{"compound": "amorphous SiO2 with 4.1 OH per nm²", "system": "reaction [C2H3O2]* + Hf(MeCp)2Me(OMe) → Me* + [C2H3O2]Hf(MeCp)2(OMe) (Hf(MeCp)2Me(OMe) = methoxo(methyl)bis(methylcyclopentadienyl)hafnium) at a full inhibitor layer of acetic acid (bound by AcOH + OH* → C2H3O2* + H2O; 3.4 per nm²), 1.45 nm² cell, gas at 10 Pa", "method": "transition-state theory on r2SCAN+rVV10", "remark": "not checked against measurements; an unconfirmed saddle; one patch of a glass that a learned potential made; the separated products may be too high; the slab has a lower form; with estimated vibrations", "log10 of the net rate per site in s⁻¹ at 150 °C, for this reaction in the absence of competing ones": -15.8, "log10 of the net rate per site in s⁻¹ at 250 °C, for this reaction in the absence of competing ones": -13.4, "log10 of the net rate per site in s⁻¹ at 350 °C, for this reaction in the absence of competing ones": -11.7}
{"compound": "amorphous InGaZnO₄", "system": "Ga atom (bonded to 4 O; 2.85 Å from the defect) at interstitial H (charge -1; as H on metal; nearest metals Ga at 1.6 Å, Zn at 1.8 Å, Ga at 2.9 Å, In at 3.0 Å and Ga at 3.2 Å)", "method": "LAK on r2SCAN geometries", "remark": "such values missed their lab check; a learned potential made the glass; usually not the lowest form at this charge", "⁷¹Ga QCC (C_Q) [MHz]": -14.0}